Computed values

According to HSE, Cr replacing Al (CrAl) in w-AlN (charge -2, spin 5/2, about C3v symmetry, nucleus: Al with 4 N at 1.87 to 1.90 Å, 5.3 Å from the atom with the most spin, mean of 6 alike) (remark: the isotropic part lacks core polarization) has an aluminum-27 A-tensor principal value closest to zero of 1.12 MHz, an intermediate-magnitude principal value of the ²⁷Al hyperfine tensor of 1.14 MHz and a largest-magnitude principal value of the ²⁷Al hyperfine tensor of 1.64 MHz.
At the HSE level, C replacing N neighboring C replacing N (CN–CN) in c-BN (charge +1, spin 1/2, about C2v symmetry, nucleus: B with 4 N at 1.54 to 1.56 Å, 3.83 Å from the atom with the most spin, mean of 2 alike) shows a ¹¹B quadrupolar coupling constant CQ of 0.10 MHz, a site spin magnetisation (Voronoi-cell integration) of 0.012 electrons, a s-orbital spin population in the atom's PAW sphere of 0.001 electrons and a net p-electron spin within the atom's projector augmented-wave sphere of 0.010 electrons.
At the DD-r2SCAN level, Fe replacing Ga (FeGa) in CuAu-I ordered In0.5Ga0.5As (μ_tot(q = 0) = 5 μB, μ_tot(q = -1) = 4 μB) shows a mass-weighted atomic displacement between the relaxed 0 and -1 charge states of 1.32 amu^½ Å and a maximum atomic displacement between charge states 0 and -1 of 0.03 angstrom.
At the PBEsol ΔSCF on r2SCAN+rVV10 geometries level, a surface O atom (bonded to Si, and to In of the adsorbate; accepting an H bond from O; 0.3 Å below the adsorbate-free surface's top heavy atom) beside the adsorbed product of the step O-H* + InMe3 → O-InMe2* + CH4 on α-quartz SiO2(10-10) with 7.6 vicinal silanols per nm² (coverage 0.76 per nm²) (remark: its lab check passed, but had no case like this; the product may have lower forms) shows a binding energy Eb of the oxygen 1s level with respect to the vacuum level of the surface without adsorbates (calibrated to one measured line) of 536.52 eV and a XPS chemical shift of O 1s from the substrate component of -1.56 eV.
At the PBE0-D3(BJ) on r2SCAN+rVV10 geometries level, one H2 molecule in hydrogenated silicon-rich silicon nitride (SRN, a-SiN:H, H atomic fraction 13%) represented by Si52N56H16 (lowest-energy solute site in one amorphous cell, centred 2.09 Å from the nearest atom of the solute-free host, minimum solute–host separation r(H–H) = 2.10 Å) (remark: not checked against measurements; the glass is a bond-switching model) shows an E_sol (vs. free gas, < 0 if bound) of -0.05 eV.
At the r2SCAN+rVV10 level, single Cl atom on free-standing h-BN (monolayer), four-atom vacancy of one N and its three neighbours, 6 rim–H terminations (as landed) shows a wavenumber of the guest's highest vibration in the harmonic approximation (sheet immobilised) of 131 cm-1 and a 2nd highest harmonic wavenumber of the guest with the sheet frozen of 105 cm-1.
According to r²SCAN, Si replacing Hf neighboring a missing O atom (SiHf–VO) in polar orthorhombic HfO2 (Pca21) (charge +2, at a 3-fold site of O, C1 symmetry, atom: the defect's Si, with 4 O as neighbours) (remark: the structure may be metastable in r2SCAN) has a maximum eigenvalue of the atom's 3×3 on-site Hessian block (all other atoms frozen) of 37.4 eV/Å², an on-site force constant along the intermediate principal axis (all other atoms fixed) of 34.7 eV/Å² and a lowest eigenvalue of the single-atom Hessian (all other atoms frozen) of 28.7 eV/Å².
At the RPBE on rescaled r2SCAN geometries level, Ru2Al3 (I4/mmm) (remark: not checked against measurements) shows a bulk ballistic conductance per unit area along [010] at room temperature of 0.478 ×10¹⁵ S/m².
At the r²SCAN level, Al replacing Si neighboring Ti replacing Hf (AlSi–TiHf) in hafnon (HfO4Si) (charge -1, Cs symmetry, atom: the defect's Al, with 4 O as neighbours) shows a highest local vibrational mode (LVM) frequency with only this atom allowed to move of 659 cm-1, a single-atom vibrational frequency along the axis of intermediate stiffness with all other atoms frozen of 514 cm-1 and a lowest vibrational wavenumber from the single-atom partial Hessian (all other atoms frozen) of 493 cm-1.
At the RPBE level, Pt at the Cu(111)/TaN(0001) coincidence interface with Ta-terminated WC-type TaN (one solute per 0.66 nm² of interface, lattice-matched at 4:3 surface cells with a 30° twist, mismatch strain of -0.6% and -0.6% taken up by TaN) (remark: the same calculation in r2SCAN missed its lab check; an idealized interface, with no sites tried inside the TaN; the conductor would break within itself first) shows a change in Griffith work of interfacial separation per solute atom (Rice-Wang, negative if embrittling), solute on the copper fracture surface of 0.34 eV.
At the HSE06 on r2SCAN geometries level, an O atom (bonded to 2 Ga; to 3 Ga without the defect; 2.53 Å from the defect) at an O vacancy (charge +2; the missing O was bonded to 3 Ga; nearest metals Ga at 2.4 Å, Ga at 2.5 Å, Ga at 2.7 Å, Ga at 3.1 Å and Ga at 3.7 Å) in non-crystalline Ga2O3 (remark: such values missed their lab check; a learned potential made the glass; includes a lasting rearrangement of the glass) shows a C_Q (e²qQ/h) of ¹⁷O of 5.05 MHz.
At the r²SCAN level, an In atom occupying an Ru site in amorphous Ru50Zr50 (unweighted average over sites) (remark: not checked against measurements; a learned potential made the glass; sites were chosen for an easy hop of the host's atom) shows a migration barrier into a neighboring Ru vacancy of 0.83 eV.
At the LAK on r2SCAN geometries level, the O atom (of those within 4 Å) whose 1s level changes most at an O vacancy (charge +2) in amorphous indium zinc oxide with an atomic In:Zn ratio of 5:1 (remark: such values missed their lab check; a learned potential made the glass; some sites aren't minima in HSE06; some sites include a lasting rearrangement of the glass) shows a mean absolute ¹⁷O NQCC (C_Q) of 34 oxygen sites of 3.01 MHz, a smallest absolute ¹⁷O quadrupole coupling constant C_Q among 34 sites of 1.34 MHz, a largest absolute ¹⁷O NQCC (C_Q) of 34 oxygen sites of 6.12 MHz, a ¹⁷O NQCC (C_Q) magnitude scatter (1σ, N = 34 sites) of 1.23 MHz, an average absolute ¹⁷O quadrupole coupling constant C_Q for the 4 sites where O is bonded to 2 In and 1 Zn of 3.27 MHz and an average absolute quadrupolar coupling constant C_Q of O-17, 7 sites bonded to 3 In of 4.50 MHz.
At the rev-vdW-DF2 level, an ordered monolayer of the phosphonic acid C11H25O4P (R-PO(OH)2 → RPO3H* + ½ H2, R = 11-hydroxyundecyl) on bare RuAl(110) surface (surface density 3.19 molecules per nm², 2 in each cell) (remark: this kind of calculation missed its lab check; r2SCAN+rVV10's magnetism here may be an artefact) shows a SAM thickness (uncoated surface's top atom to molecules' top atom, H atoms excluded) of 11.2 angstrom.
At the r2SCAN+rVV10//rev-vdW-DF2 level, the reaction Mo(CH3NCH2)(N(CH3)2)* → Mo(N(CH3)2)* + CH3NCH2* on Si-terminated Mo3Si(110) precovered with 14.8 Si per nm² (1.35 nm² cell) (remark: the same calculation in rev-vdW-DF2 missed its lab check on clean surfaces' barriers; the surface itself rearranges; the layer has a lower arrangement that the search missed; the saddle has no imaginary mode on a rigid slab) shows an activation energy (Ea) relative to the adsorbed reactant state of 0.62 eV and a reverse reaction barrier with respect to separately adsorbed products of 1.36 eV.
At the r²SCAN level, bulk GaAs (F-43m) in which 1.56% of the gallium sites are occupied by calcium (impurity density 3.4×10²⁰ cm⁻³) (without spin-orbit coupling, periodic arrangement of neutral dopant atoms, undoped bulk r2SCAN cell dimensions) (remark: the same calculation in HSE06 missed its lab check) shows a calculated band gap change of the undoped host at the same hole concentration in a jellium background of 0.003 eV, a blue shift of the absorption edge of the undoped host at the same hole concentration in jellium of 0.287 eV, a hole optical effective mass (undoped host, same hole concentration, jellium background) of 0.397 m0 and an unscreened intraband plasma energy ħω_p of the undoped host cell charged with an equal number of holes in jellium of 1.09 eV.
According to HSE, an O vacancy with added 2 H near the interface of Al2O3 on GaN(0001) (4.8 Å into the amorphous Al2O3 from interface 1, the Ga face, (0001), of GaN against Al2O3) (remark: one site in one model; a lower state of another sort isn't counted; a lower structure may be missing; the passivant doesn't stay bonded at the defect; a nearby site is lower; not checked against measurements) has a binding energy w.r.t. 2 gas-phase H atoms (positive when bound), Fermi level at the valence band edge of GaN of 7.41 eV.
At the HISS level, a Ga dangling bond back-bonded to three As atoms near the Al2O3/In0.5Ga0.5As(110) interface (1.2 Å into the In0.5Ga0.5As from interface 1, the upper (110) face of In0.5Ga0.5As against Al2O3, total charge +1, reaction: Ga-H + H on an anion → bare Ga + H2) (remark: one path at one site in one model; an end point may not be fully relaxed; the products have a lower arrangement; not checked against measurements) shows a reverse activation energy of 0.31 eV and an EFS − EIS of 1.12 eV.
According to r²SCAN, an O atom (bonded to 1 In and 2 Ga; 3.57 Å from the defect) at an O vacancy (charge +2; the missing O was bonded to 3 Ga; nearest metals Ga at 2.1 Å, Ga at 2.4 Å, Ga at 2.5 Å, In at 3.2 Å and Ga at 3.3 Å) in amorphous indium gallium oxide with an atomic In:Ga ratio of 1:2 (remark: such values missed their lab check; a learned potential made the glass) has a C_Q (e²qQ/h) of ¹⁷O of 6.03 MHz and an electric field gradient asymmetry parameter of 0.25.
According to HSE06 (relaxed in HSE06) + transition-state theory with r2SCAN prefactors, interstitial hydrogen in amorphous gallium zinc oxide (Ga:Zn = 1:5) (150-atom model no. 5) (remark: a learned potential made the glass; the activation energy is too high, to judge by measurements) has a trap-limited defect diffusivity at 100 °C as log10(D in cm²/s), EF at the CBM, trapping in charge state -1 of -17.8.
At the HSE level, Ga on Sn's site next to interstitial H in rutile SnO2 (P42/mnm) (charge +1, spin 1/2, about C1 symmetry, nucleus: Ga with 6 O at 1.88 to 2.25 Å, part of the defect, 2.25 Å from the atom with the most spin) shows a ⁶⁹Ga quadrupolar coupling constant CQ of 21.1 MHz, an asymmetry parameter η of 0.55, a site spin magnetisation (Voronoi-cell integration) of -0.005 electrons, a s-orbital spin population in the atom's PAW sphere of -0.001 electrons, a net p-electron spin within the atom's projector augmented-wave sphere of -0.003 electrons and a Nd↑ − Nd↓ in the atom's PAW sphere of -0.001 electrons.
According to harmonic transition-state theory on rev-vdW-DF2, the AlClI2* → AlClI* + I* step on the (001) face of Al/Cu-terminated η2-CuAl, indexed with b < c < a (remark: this method missed its lab check on barriers) has a log10 of the rate constant of the forward reaction in s⁻¹ at 200 °C of 8.9, a log10 of the rate constant of the forward reaction in s⁻¹ at 300 °C of 9.5, a log10 of the rate constant of the forward reaction in s⁻¹ at 400 °C of 10.0, a log10 of the reverse rate coefficient in s⁻¹ per surface site at 300 °C, for unit coverages of the reacting species of 9.4 and a log10 γ at 300 °C, γ = reaction probability per gas-surface collision of 0.0.
At the optB88-vdW//rev-vdW-DF2 level, the surface reaction Rh(acac)3(ads) → Rh(acac)2(ads) + acac(ads) on Rh(111) at an initial Al coverage of 11.4 nm⁻² (1.57 nm² cell, acac: acetylacetonate) (remark: the same calculation in rev-vdW-DF2 missed its lab check on clean surfaces' barriers; the layer has a lower arrangement that the search missed; the barrier may be far too high, as the path may not begin at the reactant's lowest pose; the search may have missed a lower arrangement of the layer; the path may rise further; only an estimate, as no saddle converged; further bonds break past the saddle) shows an ETS relative to the gas-phase reactant of -0.64 eV.
According to transition-state theory on PBEsol with r2SCAN+rVV10's prefactor, a single Ge adatom on Ag(100) (remark: the same calculation in r2SCAN+rVV10 missed its lab check on barriers) has a per-path rate constant for hopping in the lowest-barrier direction at 25 °C of 0.15 s⁻¹, a per-path rate constant for hopping in the lowest-barrier direction at 100 °C of 73 s⁻¹, a per-path rate constant for hopping in the lowest-barrier direction at 250 °C of 82000 s⁻¹ and a per-path rate constant for hopping in the lowest-barrier direction at 400 °C of 4e+06 s⁻¹.